DFT results

With r²SCAN, we obtain for Pt₆Ge₂Si (P6̄) (biaxially strained by -2.4% in the (112̄0) plane) a V/N of 15.2 Å^3/atom.

With rev-vdW-DF2, we obtain for Sn₃GeO₄ (Cm) (+1% uniaxial deformation along [001]) a longest O bond length in the first coordination shell of 2.237 Å and a mean lateral strain ε_lat of -0.344 %.

Calculations on ErRuNiSi₂ (I4̄m2) with GGA-PBE yield an average DOS within approximately ±0.2 eV of the Fermi level of 1.063 states/eV per atom, a degree of spin polarisation around E_F of -58.95 % and a largest atomic spin magnetic moment of 2.565 μB.

Calculations on CuPt-ordered In2PAs (R3m) (-2% biaxial strain in the (0001) plane) with GGA-PBEsol yield a V/N of 25.9 Å^3/atom.